Crystal & System & Functional & Remark & ¹⁷O quadrupolar coupling constant C_Q [MHz] & Electric-field-gradient (EFG) asymmetry η \\
\hline
a-InZnO (In:Zn = 2:1) & O atom (bonded to 4 In; 2.70 Å from the defect) at an O vacancy holding one H (charge +1; as H on metal; the missing O was bonded to 3 In; nearest metals In at 2.0 Å, In at 2.3 Å, In at 3.4 Å, In at 3.6 Å and In at 3.8 Å) & r2SCAN meta-GGA & such values missed their lab check; a learned potential made the glass & 1.17 & 0.29 \\